First-principles data

Compound  Space group  System  Method  Remark  Result
HfZrV4  F-43m  Ti at the Hf position, site fraction 1/4  PET-OMAD-S (machine-learned potential)  -  substitution energy 0.09 eV
Ca2Rh3NiGa4  P-4m2  neutral Ga-on-Ca antisite, 30-atom cell, from the pure elements  DFT-HSE06  doubtful: it includes the strain energy of another functional's geometry  formation energy 1.83 eV